First-principles data

An H atom (neighbours Zn at 1.63 Å (which has 3 O), In at 2.09 Å (5 O), In at 2.44 Å (5 O); nearest O at 2.63 and 2.75 Å) at an O vacancy holding one H (charge +1; as H on metal; the missing O was bonded to 3 In and 1 Zn; nearest metals Zn at 1.8 Å, In at 2.2 Å, In at 2.3 Å, In at 2.5 Å and Zn at 3.0 Å) in InGaZnO4 in the amorphous phase was studied in HSE06 on r2SCAN geometries (remark: such values missed their lab check, which had only other elements; a learned potential made the glass), where its ²H C_Q equals 0.054 MHz and its electric field gradient asymmetry parameter equals 0.45.
Within ωB97M-V/SMD//B3LYP-D4, the aqueous cleavage of the Hf-O bond of Hf(OH)3-OTi(OH)3 (a cluster model of doped or mixed HfO2) by H3PO4 (3 addl. explicit H2O, 1 M etchant, alt. path (not lowest found), ligand association at the metal first) (remark: this method missed its lab check; rough, as a constrained structure stands in for a saddle; the metal has fewer neighbors than in many solids, so may react far more easily than its film; the metal may hold too few waters; ωB97M-V's barriers on metals are below measured ones; forms with a further bridge, which can be much lower, were left out) is found to have a Gibbs free energy barrier at 25 °C (largest rise from the reactants or any preceding minimum) of 91.3 kJ/mol.
an isolated neutral Be–Xe atom pair (pair energy minus the sum of the isolated-atom energies, lowest state found) was studied in scalar-relativistic MP2 (remark: not checked against measurements), where its energy relative to the separated atoms at R = 0.4 Å equals 896.6 eV, its energy relative to the separated atoms at R = 0.45 Å equals 672.2 eV, its energy relative to the separated atoms at R = 0.6 Å equals 307.5 eV, its energy relative to the separated atoms at R = 0.7 Å equals 191.5 eV, its energy relative to the separated atoms at R = 0.8 Å equals 125.2 eV and its energy relative to the separated atoms at R = 0.9 Å equals 85.61 eV.
Within r2SCAN+rVV10, a gain peak (mostly the antisymmetric C-H stretch of CH3 bonded to C) in the infrared difference spectrum (after less before, reacting groups only, field normal to the surface, 20 cm-1 line width) of the step Hf(NEtMe)4 → Hf(NEtMe)3* + NEtMe* on bare α-quartz SiO2(0001), closed by siloxane bridges (1.4 nm² supercell) (remark: such values missed their lab check in r2SCAN+rVV10; the product may have lower forms) is found to have a harmonic frequency of 3094 cm⁻¹.
Within ωB97X-D3(BJ), gaseous BMe(NH2)2 (name: diamino(methyl)borane) is found to have a Hirshfeld charge on B of 0.18 e, a Hirshfeld partial charge on the methyl (Me) ligand of -0.09 e and a partial charge carried by each NH₂ moiety in the Hirshfeld scheme of -0.04 e.
the gas-phase reaction MoCpEt(CO)3 → MoCpH(CO)3 + C2H4 was studied in transition-state theory on r2SCAN-D4//PBE0-D3(BJ) (remark: not checked against measurements), where its log10(k∞/s⁻¹) at 200 °C equals -7.4, its log10(k∞/s⁻¹) at 300 °C equals -3.7 and its log10(k∞/s⁻¹) at 400 °C equals -1.1.
Within r2SCAN + T-matrix and Boltzmann transport, Pb on a lattice site in diamond-cubic germanium (BTE-RTA at 300 K, neutral defect density of 1e20 cm^-3) (remark: this method missed its lab check) is found to have a cut-off frequency below which phonon modes account for 50% of the lattice heat conduction of 1.1 THz and a MFP below which phonons contribute 50% of the lattice thermal conductivity of 470 nm.
Within r2SCAN+rVV10, the reaction O(surface) + H2S(g) → S(surface) + H2O(g) on rearranged form of bare monoclinic HfO2(001), after replacing 0.9 O per nm² by S (1.05 nm² cell) (remark: not checked against measurements) is found to have an average ΔE of reaction over the coverage range from zero to the present coverage of -0.37 eV.
Within DD-PBE0 on HSE06 geometries, a vacancy of N in wurtzite AlN (P63mc) (charge 0, spin 1/2, about Cs symmetry, nucleus: N with 4 Al at 1.88 to 1.89 Å, 3.74 Å from the atom with the most spin, mean of 2 alike) is found to have a ¹⁴N Fermi contact hyperfine constant of 13.2 MHz, a dipolar hyperfine coupling T of ¹⁴N (A∥ = A_iso + 2T) of 1.54 MHz, a ¹⁴N NQCC of -0.16 MHz and a ∫(ρ↑ − ρ↓) dV over the atom's Voronoi cell of 0.033 electrons.
the CHCHCO + O → CCHCO + OH reaction with all species adsorbed on Co(0001) was studied in rev-vdW-DF2 (remark: this method missed its lab check), where its barrier height from the separately adsorbed reactants equals 1.23 eV.
Within rev-vdW-DF2, an adlayer of RuCp on Ru(0001) (1.59 nm² cell) (remark: not checked against measurements) is found to have an E_f per adsorbate at 4.4 nm⁻² (average, referenced to Ru(s), CH4(g) and H2(g)) of 5.25 eV.
Within BEEF-vdW on rev-vdW-DF2 geometries, an ordered monolayer of the thiol C12H23F3S (R-SH → RS* + ½ H2, R = 12,12,12-trifluorododecyl) on clean W(110) single-crystal surface (molecular coverage 4.72 nm⁻², 1 per periodic cell) (remark: not checked against measurements) is found to have a SAM formation energy per molecule vs the unfunctionalized surface and gas-phase precursor (negative if exothermic) of -2.85 eV and a substrate work function before coating of 5.07 eV.
Within TASK, defect complex of an oxygen vacancy and an added nitrogen atom near the a-HfO2/a-InGa3Zn2O8 heterointerface (z = 0.7 Å into amorphous InGa3Zn2O8, with z = 0 at interface 1) (remark: one site in one model; the glass itself may hold the carrier; includes a wider rearrangement of the stack; the same calculation in HSE06 missed its lab check) is found to have a thermodynamic transition level ε(+2/+1) relative to the valence band maximum of amorphous InGa3Zn2O8 of 1.96 eV and a thermodynamic transition level ε(+1/-1) relative to the valence band maximum of amorphous InGa3Zn2O8 of 1.78 eV.
Within r2SCAN meta-GGA, the H interstitial in zircon-type hafnium silicate (charge -1, atom: Hf with 8 O at 2.11 to 2.28 Å, 4.1 Å from the defect) is found to have a net Bader charge on Hf in the ground state of 2.72 e and a Δq_Bader(Hf) relative to the pristine bulk of -0.02 e.
Within B2GP-PLYP-D3(BJ)//ωB97X-D3(BJ), the gas-phase dissociative electron attachment e⁻ + MoCp2(NH2)2 → MoCp2(NH2)⁻ + NH2 (remark: not checked against measurements) is found to have a thermochemical threshold at 0 K of 1.44 eV.
Within r2SCAN-D4//ωB97X-D3(BJ), the gas-phase electron–SiHClI collision process yielding the SiHI⁺ fragment ion, a neutral Cl atom and 2 free electrons (remark: not checked against measurements) is found to have a thermochemical threshold at 0 K of 12.16 eV.
An O atom (bonded to 2 In and 1 Ga; 2.49 Å from the defect) at interstitial H (charge +1; as a hydroxyl; nearest metals Ga at 2.4 Å, In at 2.7 Å, Ga at 2.8 Å, Ga at 3.0 Å and In at 3.2 Å) in amorphous In-Ga oxide (In:Ga = 2:1) was studied in HSE06 on r2SCAN geometries (remark: such values missed their lab check; a learned potential made the glass), where its ¹⁷O quadrupole coupling C_Q (eQV_zz/h) equals 6.26 MHz.
Within rev-vdW-DF2 on r2SCAN+rVV10 geometries, one CO molecule in a-SiO2 with OH:Si = 1:6 (Si36O75H6 cell) (energetically preferred site in one glass model, centered 3 Å from the nearest atom of the unperturbed network, closest approach O–O at 3.06 Å) (remark: not checked against measurements; the glass is a bond-switching model) is found to have a solution energy E_sol (gas-phase reference, negative = bound) of -0.26 eV.
The reaction [C5H4N]* + Hf(NMe2)4 → NMe2* + [C5H4N]Hf(NMe2)3* (Hf(NMe2)4 = tetrakis(dimethylamido)hafnium) at a full inhibitor layer of pyridine (bound by pyridine → C5H4N* + ½ H2; 4.7 per nm²), less one molecule per cell, on clean (111) facet of Cu (1.48 nm² surface unit cell) was studied in optB88-vdW//r2SCAN+rVV10 (remark: not checked against measurements; from a constrained structure, not a true saddle), where its apparent barrier (transition state vs. separated reactants) equals 0.58 eV and its activation energy from the adsorbed state equals 1.75 eV.
A surface Al atom (bonded to 6 Ru and 3 Al, and to Cl of the adsorbate; level with the adsorbate-free surface's top heavy atom; one of 2 alike) beside reacted GaCl3 (split into ClGa (on Ru) and 2 × Cl (on Al and Ru)) on bare RuAl(110) (coverage 1.00 per nm²) was studied in r2SCAN+rVV10 (remark: other products may be lower), where its shortest Al-Ru bond distance equals 2.53 Å, its largest bonded Al–Ru distance equals 2.68 Å, its smallest bonded Al–Al distance equals 2.89 Å, its maximum bond distance r_max(Al–Al) equals 3.00 Å and its d(Al–Cl_ads) equals 2.39 Å.
Within rev-vdW-DF2, solid W(C7H7O2)(allyl)(CO)2 (C7H7O2 has SMILES COC([O-])=C1C=CC=C1) (molecular crystal, sp. gr. C2/c, Z(primitive) = 4, assumed isotypic with the Mo analogue) is found to have an average W-C bond distance of 2.260 Å, a closest approach of carbon atoms in different molecules of 3.28 Å, a shortest intermolecular carbon–hydrogen contact distance of 2.72 Å and a shortest intermolecular oxygen–carbon contact distance of 3.04 Å.
An O atom (neighbours Ga at 1.86 Å (which has 4 O), Zn at 1.94 Å (4 O), Zn at 1.94 Å (4 O), In at 2.40 Å (4 O); 3.03 Å from the defect) at an O vacancy (charge +1; the missing O was bonded to 2 In and 1 Ga; nearest metals In at 1.6 Å, In at 2.3 Å, Ga at 2.8 Å, Zn at 3.3 Å and Ga at 3.4 Å) in amorphous oxide with a metal composition of In:Ga:Zn = 1:3:2 was studied in r2SCAN meta-GGA (remark: not checked against measurements; a learned potential made the glass; this form is never the stable one in HSE06), where its ¹⁷O isotropic hfcc equals -46.6 MHz, its oxygen-17 principal hyperfine parameter A of smallest magnitude equals -36.4 MHz, its intermediate-magnitude principal value of the ¹⁷O hyperfine tensor equals -36.5 MHz and its ¹⁷O hyperfine principal value (largest in magnitude) equals -66.7 MHz.
Within harmonic transition-state theory on rev-vdW-DF2, the fragmentation of surface-bound COH into surface-bound OH and a carbon adatom on the (001) face of beta-Mo2N terminated by molybdenum and nitrogen (remark: this method missed its lab check on barriers) is found to have a log₁₀ of the forward rate constant kf (s⁻¹) at 200 °C of 12.3, a log₁₀ of the forward rate constant kf (s⁻¹) at 300 °C of 12.4, a log₁₀ of the forward rate constant kf (s⁻¹) at 400 °C of 12.5 and a log10 kb (s⁻¹ per site, unit coverages) at 300 °C of -0.2.
Within B2GP-PLYP-D3(BJ)//ωB97X-D3(BJ), the gas-phase dissociative electron attachment e⁻ + SiCl3(NEt2) → SiCl3⁻ + NEt2 (remark: not checked against measurements) is found to have a thermochemical threshold at 0 K of 1.33 eV.
B19 MoIr (structure optimized with r2SCAN, axes chosen so that c > a > b) was studied in r2SCAN meta-GGA, where its areal ballistic conductance for transport normal to the (111) plane equals 1.14 ×10¹⁵ S/m².
Within scalar-relativistic PBE0, an isolated neutral Nb–Re atom pair (vs. Ecm, classical scattering on the repulsive part of V(r), lowest state found) (remark: not checked against measurements) is found to have a diffusion cross section at 100 eV of 4.65 Å², a diffusion cross section at 300 eV of 3.20 Å², a diffusion cross section at 1000 eV of 1.91 Å² and a diffusion cross section at 3000 eV of 1.07 Å².
Antisite N on the Si sublattice in beta-silicon nitride (P63/m, no. 176) (charge +2, spin 1/2, about Cs symmetry, nucleus: Si with 4 N at 1.73 to 1.76 Å, 3.34 Å from the atom with the most spin, mean of 2 alike) was studied in PBEsol on HSE06 geometries (remark: the isotropic part lacks core polarization), where its ²⁹Si Fermi contact term equals 3.02 MHz and its anisotropic part b of the silicon-29 hyperfine interaction (where A∥ = a + 2b) equals -0.46 MHz.
Within r2SCAN + transition-state theory with a kT/h prefactor, O vacancy in the vicinity of the a-InGaZnO4/a-SiO2 interface (model no. 2) (1.8 Å into the amorphous SiO2 from interface 1, total charge 0, reaction: Si-Si + NH3 → Si-NH2 + H-Si) (remark: one path at one site in one model; may include a change elsewhere in the stack; more than one step, with one saddle converged; not checked against measurements) is found to have a log10 kf (kf in s⁻¹, ZPE-corrected) at 125 °C of 6.9, a log10 kf (kf in s⁻¹, ZPE-corrected) at 400 °C of 9.6, a log10(k_rev/s⁻¹) with zero-point energy correction at 125 °C of -21.2 and a log10(k_rev/s⁻¹) with zero-point energy correction at 400 °C of -7.0.
Within PBE0-D3(BJ), gaseous SiF3(hfac) (hfac: hexafluoroacetylacetonato) is found to have a shortest Si-F bond length (center to ligand) of 1.579 Å, a longest Si–F distance from central atom to ligand of 1.592 Å, a shortest Si-O bond length (center to ligand) of 1.699 Å, a longest Si–O distance from central atom to ligand of 2.020 Å, an IAO atomic charge at the Si center of 2.02 e and a q(Si) of the central atom from Bader analysis of 3.34 e.
Within rev-vdW-DF2, the reaction CO2* → CO* + O* on Al/Ni-terminated NiAl(110) precovered with 8.5 CO per nm² (0.94 nm² surface supercell) (remark: this method missed its lab check on clean surfaces' barriers; the surface itself rearranges; it binds differently on the clean surface) is found to have a change in transition-state energy from the clean surface, with both energies relative to the gas of 0.80 eV.
Within r2SCAN+rVV10, an NbOI2-type monolayer of NbOBr2 (at -4% biaxial strain, in a form with no polar shift, on the polar form's lattice) (remark: not checked against measurements; it has no polar well) is found to have an E − E_polar of 0.0 meV per 8-atom cell.
Within ωB97X-D3(BJ), gaseous TiCl3(NMe2) (name: trichloro(dimethylamido)titanium) is found to have a Hirshfeld charge on Ti of 0.43 e, a lowest Hirshfeld partial charge on any Cl atom of -0.18 e, a maximum Hirshfeld partial charge among the Cl atoms of -0.15 e and a Hirshfeld group charge q(NMe₂) of 0.07 e.